Compound & System & Method & Remark & Result \\
\hline
W(CO)$_6$ on beta-Si$_3$N$_4$ (0001) having 6.0 NH$_2$/nm² plus 6.0 NH/nm² & coverage 0.67 per nm², reacted: WC6H2NO6 (with NH2 from the surface, on Si) & HSE06-D3//r²SCAN+rVV10 & not checked against measurements; other products may be lower & reactive adsorption energy E$_{ads}$ vs. gas-phase adsorbate (more negative = stronger binding) -0.59 eV \\
Ti(C2H5)CpCl2 adsorbed on Al-terminated Al3Ti(110) & - & rev-vdW-DF2 & a bond is so stretched that an adsorbate may be little more than its pieces & maximum C-C bond length within the adsorbate 1.53 angstrom; longest Ti–Cl bond in the adsorbed species 2.42 angstrom \\
bare monoclinic ZrO2(-111) & surface O atom (bonded to 4 Zr; 2.1 Å below the surface's top heavy atom; one of 6 alike) & r²SCAN on r²SCAN+rVV10 geometries & - & ground-state QTAIM charge of O -1.36 e; QTAIM charge of O in the presence of the core hole, including the hole's charge -0.85 e; peak-to-peak variation of the initial-state oxygen 1s shift among like atoms 0.31 eV \\
SiCl$_3$CH$_2$CHCH$_2$* → CH$_2$CHCH$_2$* + SiCl$_3$* on Si-terminated RhSi(011) (MnP-type, b < a < c) & - & harmonic transition-state theory on RPBE//rev-vdW-DF2 & the reactant is unbound in this method, so this means little & log₁₀ of the forward rate constant k$_f$ (s⁻¹) at 200 °C -0.8; log₁₀ of the forward rate constant k$_f$ (s⁻¹) at 300 °C 1.8; log₁₀ of the forward rate constant k$_f$ (s⁻¹) at 400 °C 3.6 \\